Relaxed structures from a DFT study of Ni(cyclo[CCHCHCHCH]) adsorbed on Al-terminated Ni2Al3(10-11)

They can include metastable forms and reference structures, such as a clean host or a free molecule. Learned potentials proposed many of the starting structures, and made any amorphous part.

A slab (Al60C5H4Ni31), relaxed in rev-vdW-DF2 with the first 50 atoms held:
100
Lattice="11.7163 0 0 -5.5533 10.3166 0 0 0 25" pbc="T T F"
Al 5.361 1.13 6
Al 1.908 3.193 6
Al -1.546 5.256 6
Al 6.716 7.32 6
Al 3.262 9.383 6
Al 2.685 0.572 6.107
Al 8.154 1.882 6.054
Al -0.769 2.635 6.107
Al 4.7 3.946 6.054
Al 7.493 4.698 6.107
Al 1.246 6.009 6.054
Al 4.039 6.762 6.107
Al -2.208 8.072 6.054
Al 0.585 8.825 6.107
Al 6.055 10.136 6.054
Ni 9.837 0.777 7.418
Ni 6.383 2.841 7.418
Ni 2.929 4.904 7.418
Ni -0.524 6.967 7.418
Ni -3.978 9.031 7.418
Ni 7.162 0.221 7.528
Ni 3.708 2.284 7.528
Ni 0.254 4.348 7.528
Ni -3.2 6.411 7.528
Ni 5.063 8.474 7.528
Al 2.598 0.427 8.839
Al -0.856 2.49 8.839
Al 7.407 4.553 8.839
Al 3.953 6.617 8.839
Al 0.499 8.68 8.839
Al 5.391 1.179 8.892
Al 8.184 1.932 8.946
Al 1.937 3.243 8.892
Al 4.73 3.995 8.946
Al -1.517 5.306 8.892
Al 1.276 6.059 8.946
Al 6.746 7.369 8.892
Al -2.178 8.122 8.946
Al 3.292 9.433 8.892
Al 6.085 10.185 8.946
Ni 7.074 0.074 10.257
Ni 3.62 2.138 10.257
Ni 0.166 4.201 10.257
Ni -3.287 6.264 10.257
Ni 4.975 8.328 10.257
Ni 0.945 1.582 10.366
Ni 9.207 3.645 10.366
Ni 5.753 5.708 10.366
Ni 2.299 7.771 10.366
Ni -1.155 9.835 10.366
Al 8.117 1.796 11.64
Al 4.646 3.858 11.633
Al 1.196 5.92 11.633
Al -2.266 7.999 11.64
Al 2.612 0.438 11.704
Al -0.852 2.507 11.704
Al 7.414 4.563 11.695
Al 0.504 8.691 11.696
Al 5.99 10.028 11.711
Al 5.418 1.217 11.77
Al 1.961 3.283 11.76
Al -1.496 5.348 11.77
Al 3.99 6.678 11.77
Al 6.783 7.406 11.777
Al 3.306 9.482 11.778
Ni 0.855 1.431 13.163
Ni 9.08 3.483 13.189
Ni 5.629 5.512 13.161
Ni 2.187 7.569 13.162
Ni -1.237 9.646 13.19
Ni 9.939 0.851 13.283
Ni 6.463 2.903 13.269
Ni 2.968 4.967 13.267
Ni -0.506 7.067 13.269
Ni -3.961 9.155 13.283
Al 2.758 0.633 14.449
Al 8.037 1.549 14.398
Al -0.75 2.729 14.449
Al 4.559 3.659 14.405
Al 7.504 4.825 14.437
Al 1.061 5.749 14.406
Al -2.444 7.811 14.397
Al 0.694 8.895 14.437
Al 5.386 1.095 14.474
Al 1.895 3.172 14.463
Al -1.589 5.262 14.474
Al 6.532 7.4 14.46
Al 3.423 9.257 14.463
Al 3.967 6.638 14.643
Al 6.098 10.212 14.787
Ni 4.927 8.239 16.014
C 5.919 9.912 16.744
H 9.359 0.316 17.11
H -4.14 8.413 17.088
C 6.544 8.714 17.271
C 4.571 9.876 17.281
C 5.611 7.974 18.06
C 4.384 8.697 18.067
H 5.805 7.036 18.575
H 3.475 8.408 18.588

A slab (Al60C5H4Ni31), relaxed in rev-vdW-DF2 with the first 50 atoms held:
100
Lattice="11.7163 0 0 -5.5533 10.3166 0 0 0 25" pbc="T T F"
Al 5.361 1.13 6
Al 1.908 3.193 6
Al -1.546 5.256 6
Al 6.716 7.32 6
Al 3.262 9.383 6
Al 2.685 0.572 6.107
Al 8.154 1.882 6.054
Al -0.769 2.635 6.107
Al 4.7 3.946 6.054
Al 7.493 4.698 6.107
Al 1.246 6.009 6.054
Al 4.039 6.762 6.107
Al -2.208 8.072 6.054
Al 0.585 8.825 6.107
Al 6.055 10.136 6.054
Ni 9.837 0.777 7.418
Ni 6.383 2.841 7.418
Ni 2.929 4.904 7.418
Ni -0.524 6.967 7.418
Ni -3.978 9.031 7.418
Ni 7.162 0.221 7.528
Ni 3.708 2.284 7.528
Ni 0.254 4.348 7.528
Ni -3.2 6.411 7.528
Ni 5.063 8.474 7.528
Al 2.598 0.427 8.839
Al -0.856 2.49 8.839
Al 7.407 4.553 8.839
Al 3.953 6.617 8.839
Al 0.499 8.68 8.839
Al 5.391 1.179 8.892
Al 8.184 1.932 8.946
Al 1.937 3.243 8.892
Al 4.73 3.995 8.946
Al -1.517 5.306 8.892
Al 1.276 6.059 8.946
Al 6.746 7.369 8.892
Al -2.178 8.122 8.946
Al 3.292 9.433 8.892
Al 6.085 10.185 8.946
Ni 7.074 0.074 10.257
Ni 3.62 2.138 10.257
Ni 0.166 4.201 10.257
Ni -3.287 6.264 10.257
Ni 4.975 8.328 10.257
Ni 0.945 1.582 10.366
Ni 9.207 3.645 10.366
Ni 5.753 5.708 10.366
Ni 2.299 7.771 10.366
Ni -1.155 9.835 10.366
Al 4.663 3.86 11.624
Al 1.184 5.917 11.63
Al 2.616 0.431 11.717
Al 8.096 1.788 11.673
Al 1.977 3.276 11.741
Al 7.408 4.572 11.675
Al 3.971 6.638 11.696
Al -2.251 8.007 11.654
Al 3.318 9.482 11.738
Al 5.978 10.046 11.711
Al 5.415 1.228 11.777
Al -0.824 2.526 11.767
Al -1.503 5.357 11.755
Al 6.782 7.416 11.77
Al 0.528 8.741 11.772
Ni 9.119 3.512 13.128
Ni 2.188 7.563 13.134
Ni 9.826 0.861 13.223
Ni 0.869 1.414 13.151
Ni 6.45 2.958 13.237
Ni 2.991 4.96 13.214
Ni 5.638 5.547 13.156
Ni -0.498 7.009 13.259
Ni -3.97 9.147 13.324
Ni -1.221 9.633 13.291
Al 1.865 3.189 14.422
Al 4.553 3.689 14.401
Al 7.565 4.872 14.391
Al 1.141 5.753 14.416
Al -2.449 7.709 14.4
Al 3.215 9.335 14.425
Al 2.749 0.651 14.475
Al 5.416 1.152 14.493
Al -1.473 5.145 14.465
Al 4.019 6.767 14.466
Al 6.563 7.397 14.47
Al 8.063 1.923 14.592
Al 0.546 8.61 14.631
Al -0.778 2.536 14.667
Al 5.964 10.089 14.697
Ni 9.679 0.77 15.787
C 1.541 9.57 16.027
C 6.614 0.683 16.146
C 7.824 1.417 16.748
H 5.753 0.739 16.855
C 2.698 9.451 16.875
H 3.182 8.509 17.141
H 7.694 2.402 17.21
C 8.632 0.402 17.426
H 9.23 0.548 18.326

A slab (Al60C5H4Ni31), relaxed in rev-vdW-DF2 with the first 50 atoms held:
100
Lattice="11.7163 0 0 -5.5533 10.3166 0 0 0 25" pbc="T T F"
Al 5.361 1.13 6
Al 1.908 3.193 6
Al -1.546 5.256 6
Al 6.716 7.32 6
Al 3.262 9.383 6
Al 2.685 0.572 6.107
Al 8.154 1.882 6.054
Al -0.769 2.635 6.107
Al 4.7 3.946 6.054
Al 7.493 4.698 6.107
Al 1.246 6.009 6.054
Al 4.039 6.762 6.107
Al -2.208 8.072 6.054
Al 0.585 8.825 6.107
Al 6.055 10.136 6.054
Ni 9.837 0.777 7.418
Ni 6.383 2.841 7.418
Ni 2.929 4.904 7.418
Ni -0.524 6.967 7.418
Ni -3.978 9.031 7.418
Ni 7.162 0.221 7.528
Ni 3.708 2.284 7.528
Ni 0.254 4.348 7.528
Ni -3.2 6.411 7.528
Ni 5.063 8.474 7.528
Al 2.598 0.427 8.839
Al -0.856 2.49 8.839
Al 7.407 4.553 8.839
Al 3.953 6.617 8.839
Al 0.499 8.68 8.839
Al 5.391 1.179 8.892
Al 8.184 1.932 8.946
Al 1.937 3.243 8.892
Al 4.73 3.995 8.946
Al -1.517 5.306 8.892
Al 1.276 6.059 8.946
Al 6.746 7.369 8.892
Al -2.178 8.122 8.946
Al 3.292 9.433 8.892
Al 6.085 10.185 8.946
Ni 7.074 0.074 10.257
Ni 3.62 2.138 10.257
Ni 0.166 4.201 10.257
Ni -3.287 6.264 10.257
Ni 4.975 8.328 10.257
Ni 0.945 1.582 10.366
Ni 9.207 3.645 10.366
Ni 5.753 5.708 10.366
Ni 2.299 7.771 10.366
Ni -1.155 9.835 10.366
Al 8.118 1.79 11.631
Al 4.652 3.864 11.643
Al 1.181 5.934 11.631
Al 5.434 1.222 11.743
Al -0.831 2.504 11.711
Al 1.955 3.301 11.743
Al 7.422 4.579 11.71
Al 3.968 6.642 11.71
Al -2.281 7.993 11.675
Al 0.499 8.709 11.711
Al 6.019 10.034 11.675
Al 2.626 0.473 11.758
Al -1.494 5.347 11.766
Al 6.766 7.404 11.8
Al 3.316 9.472 11.766
Ni 0.858 1.419 13.199
Ni 6.454 2.919 13.236
Ni 9.107 3.444 13.16
Ni 2.964 5.004 13.236
Ni 5.627 5.497 13.24
Ni 2.169 7.589 13.16
Ni -3.921 9.127 13.231
Ni -1.258 9.682 13.2
Ni 9.916 0.835 13.286
Ni -0.511 7.065 13.286
Al 5.392 1.112 14.418
Al 8.015 1.597 14.404
Al 1.876 3.213 14.417
Al 4.502 3.614 14.401
Al 1.061 5.753 14.405
Al -0.734 2.714 14.454
Al 7.533 4.7 14.474
Al -1.614 5.261 14.468
Al 4.022 6.799 14.474
Al 6.662 7.23 14.531
Al -2.354 7.886 14.517
Al 0.637 8.893 14.454
Al 3.296 9.326 14.468
Al 5.959 9.918 14.517
Al 2.73 0.65 14.648
Ni -4.092 8.84 15.852
C 2.458 0.203 16.573
H 0.363 0.96 16.955
H -1.429 9.045 16.956
C 1.106 0.171 17.09
C -2.477 9.319 17.092
C -3.428 8.57 17.867
C -4.649 9.294 17.866
H -3.243 7.627 18.377
H 6.15 9.005 18.376

A slab (Al60C5H4Ni31), relaxed in rev-vdW-DF2 with the first 50 atoms held:
100
Lattice="11.7163 0 0 -5.5533 10.3166 0 0 0 25" pbc="T T F"
Al 5.361 1.13 6
Al 1.908 3.193 6
Al -1.546 5.256 6
Al 6.716 7.32 6
Al 3.262 9.383 6
Al 2.685 0.572 6.107
Al 8.154 1.882 6.054
Al -0.769 2.635 6.107
Al 4.7 3.946 6.054
Al 7.493 4.698 6.107
Al 1.246 6.009 6.054
Al 4.039 6.762 6.107
Al -2.208 8.072 6.054
Al 0.585 8.825 6.107
Al 6.055 10.136 6.054
Ni 9.837 0.777 7.418
Ni 6.383 2.841 7.418
Ni 2.929 4.904 7.418
Ni -0.524 6.967 7.418
Ni -3.978 9.031 7.418
Ni 7.162 0.221 7.528
Ni 3.708 2.284 7.528
Ni 0.254 4.348 7.528
Ni -3.2 6.411 7.528
Ni 5.063 8.474 7.528
Al 2.598 0.427 8.839
Al -0.856 2.49 8.839
Al 7.407 4.553 8.839
Al 3.953 6.617 8.839
Al 0.499 8.68 8.839
Al 5.391 1.179 8.892
Al 8.184 1.932 8.946
Al 1.937 3.243 8.892
Al 4.73 3.995 8.946
Al -1.517 5.306 8.892
Al 1.276 6.059 8.946
Al 6.746 7.369 8.892
Al -2.178 8.122 8.946
Al 3.292 9.433 8.892
Al 6.085 10.185 8.946
Ni 7.074 0.074 10.257
Ni 3.62 2.138 10.257
Ni 0.166 4.201 10.257
Ni -3.287 6.264 10.257
Ni 4.975 8.328 10.257
Ni 0.945 1.582 10.366
Ni 9.207 3.645 10.366
Ni 5.753 5.708 10.366
Ni 2.299 7.771 10.366
Ni -1.155 9.835 10.366
Al 8.114 1.802 11.645
Al 1.192 5.936 11.641
Al -2.264 7.997 11.634
Al 2.625 0.459 11.732
Al -0.857 2.505 11.706
Al 1.968 3.305 11.724
Al 4.658 3.844 11.674
Al 7.425 4.565 11.705
Al 3.973 6.655 11.716
Al 6.781 7.4 11.745
Al 0.501 8.697 11.704
Al 5.983 10.025 11.697
Al 5.427 1.206 11.803
Al -1.499 5.35 11.776
Al 3.304 9.486 11.76
Ni 0.847 1.413 13.104
Ni 6.446 2.937 13.25
Ni 9.111 3.446 13.24
Ni 2.994 5.002 13.216
Ni 5.647 5.527 13.194
Ni 2.183 7.602 13.199
Ni -3.971 9.104 13.232
Ni -1.287 9.648 13.222
Ni 9.91 0.849 13.291
Ni -0.468 7.059 13.27
Al 7.939 1.546 14.389
Al 1.968 3.166 14.384
Al 7.557 4.805 14.444
Al 1.111 5.728 14.413
Al 6.627 7.354 14.425
Al -2.421 7.75 14.37
Al 0.646 8.976 14.436
Al 3.331 9.334 14.444
Al 5.219 1.193 14.53
Al -0.669 2.649 14.49
Al 4.598 3.781 14.54
Al -1.501 5.207 14.476
Al 4.039 6.776 14.499
Al 2.572 0.493 14.573
Al 5.969 9.993 14.704
Ni 3.467 2.18 15.931
C 0.542 0.482 16.379
C 1.923 0.369 16.783
C 0.116 1.757 16.847
H -0.925 2.109 16.849
H -3.098 9.732 16.874
C 2.306 1.57 17.526
C 1.174 2.418 17.532
H 1.112 3.383 18.034
H 3.133 1.636 18.243

A slab (Al60C5H4Ni31), relaxed in rev-vdW-DF2 with the first 50 atoms held:
100
Lattice="11.7163 0 0 -5.5533 10.3166 0 0 0 25" pbc="T T F"
Al 5.361 1.13 6
Al 1.908 3.193 6
Al -1.546 5.256 6
Al 6.716 7.32 6
Al 3.262 9.383 6
Al 2.685 0.572 6.107
Al 8.154 1.882 6.054
Al -0.769 2.635 6.107
Al 4.7 3.946 6.054
Al 7.493 4.698 6.107
Al 1.246 6.009 6.054
Al 4.039 6.762 6.107
Al -2.208 8.072 6.054
Al 0.585 8.825 6.107
Al 6.055 10.136 6.054
Ni 9.837 0.777 7.418
Ni 6.383 2.841 7.418
Ni 2.929 4.904 7.418
Ni -0.524 6.967 7.418
Ni -3.978 9.031 7.418
Ni 7.162 0.221 7.528
Ni 3.708 2.284 7.528
Ni 0.254 4.348 7.528
Ni -3.2 6.411 7.528
Ni 5.063 8.474 7.528
Al 2.598 0.427 8.839
Al -0.856 2.49 8.839
Al 7.407 4.553 8.839
Al 3.953 6.617 8.839
Al 0.499 8.68 8.839
Al 5.391 1.179 8.892
Al 8.184 1.932 8.946
Al 1.937 3.243 8.892
Al 4.73 3.995 8.946
Al -1.517 5.306 8.892
Al 1.276 6.059 8.946
Al 6.746 7.369 8.892
Al -2.178 8.122 8.946
Al 3.292 9.433 8.892
Al 6.085 10.185 8.946
Ni 7.074 0.074 10.257
Ni 3.62 2.138 10.257
Ni 0.166 4.201 10.257
Ni -3.287 6.264 10.257
Ni 4.975 8.328 10.257
Ni 0.945 1.582 10.366
Ni 9.207 3.645 10.366
Ni 5.753 5.708 10.366
Ni 2.299 7.771 10.366
Ni -1.155 9.835 10.366
Al 4.642 3.864 11.62
Al 1.197 5.937 11.644
Al 6.026 10.044 11.647
Al 2.612 0.431 11.714
Al 5.394 1.228 11.749
Al 8.086 1.75 11.707
Al -0.845 2.466 11.673
Al 7.396 4.551 11.655
Al -1.486 5.358 11.737
Al 3.948 6.637 11.696
Al -2.274 7.983 11.695
Al 1.953 3.283 11.783
Al 6.764 7.392 11.833
Al 0.524 8.73 11.754
Al 3.34 9.471 11.783
Ni 9.128 3.492 13.046
Ni 0.855 1.386 13.2
Ni 6.465 2.878 13.22
Ni 5.605 5.534 13.16
Ni -0.49 7.045 13.236
Ni 2.198 7.619 13.212
Ni 2.99 5.002 13.274
Ni -3.924 9.12 13.303
Ni -1.251 9.631 13.255
Ni 9.832 0.925 13.366
Al 4.538 3.561 14.332
Al 7.462 4.694 14.327
Al 2.811 0.695 14.446
Al 5.641 0.996 14.42
Al -0.691 2.754 14.371
Al -1.591 5.264 14.415
Al 1.077 5.746 14.411
Al 4.122 6.95 14.427
Al 5.815 9.801 14.389
Al 1.904 3.19 14.495
Al 3.007 9.59 14.468
Al 6.767 7.259 14.602
Al -2.35 7.827 14.603
Al 0.531 8.703 14.605
Al 8.188 2.172 14.89
Ni 8.416 5.974 15.966
C 8.171 3.693 16.417
H 6.018 4.281 16.759
H -1.346 3.951 16.919
C 9.348 4.318 17.02
C 7.075 4.455 16.974
C -2.753 5.357 17.926
C 7.546 5.461 17.878
H 6.924 6.141 18.455
H -2.08 5.93 18.56
